Computed values

[r2SCAN meta-GGA] Mg2GaSi in C2: N(E) within ~0.4 eV of EF = 0.180 states/eV per atom
[HSE06 hybrid DFT] BaMnWO6 in P312, -2% uniaxial strain along [11-20]: length of lattice vector c = 5.770 Å, D_calc = 6.105 g/cm^3, mean distance to the closest neighbouring atom = 1.976 Å, minimum first-shell coordination distance d_min of Ba = 2.675 Å, d_max from Ba to its first coordination shell = 2.693 Å, avg. transverse strain εT = 0.702 %
[GGA-PBEsol] RhGaS in Pmn21, +2% uniaxial strain along [010]: minimum optical phonon frequency ω_min at the Γ point (imaginary modes negative) = 82.20 cm-1
[r2SCAN meta-GGA] La2AgAu in Amm2: N(E) within ~0.2 eV of EF = 0.725 states/eV per atom, mean magnitude of the group velocity on the Fermi surface = 3.832 10⁵ m/s, direction-averaged Drude plasma frequency = 3.494 eV, directionally averaged resistivity–mean free path product = 19.57 10⁻¹⁶ Ω m²
[GGA-PBEsol] zinc blende BN, +3.6% uniaxial strain along [001], other dimensions held: strain energy = 17.34 meV atom⁻¹, uniaxial normal stress (compression negative) = 27.52 GPa
[GGA-PBEsol] RuCuIr2 in Fm-3m: cell volume per atom = 13.6 Å3/atom
[rVV10] Sn2S3 in C2/m: N(E) within ~0.4 eV of EF = 0.434 states/eV per atom, ω_max(Γ) of the simulation cell = 268.7 cm-1
[r2SCAN meta-GGA] Lu2Ga in I4/mmm: cell volume per atom = 23.8 Å3/atom
[SevenNet-0 (machine-learned potential)] InGa5P5Sb in P3m1: minimum optical phonon frequency ω_min at the Γ point (imaginary modes negative) = 30.56 cm-1
[r2SCAN meta-GGA] MgHfZn in I4mm: formation enthalpy = -0.08 eV per atom
[GGA-PBEsol] YZn2Ge in P4/mmm, +2.4% biaxial strain in the (001) plane (remark: without LO-TO splitting): highest optical phonon frequency at Γ = 205 cm-1
[SCAN+rVV10] MgHfO3 in R-3: average electron effective mass = 2.11 m0